Computed values

Calculations on Tl2LiSbI6 [Fm-3m, no. 225] (at the lattice parameters of Cs2LiSbI6) with HSE06 yield a calculated band gap E_g of 2.32 eV. With GW (G₀W₀@PBE), we obtain for Ga2AlP3 [P3m1, no. 156] (ε_[1-100] = +1.2%, uniaxial) a calculated band gap E_g of 2.06 eV.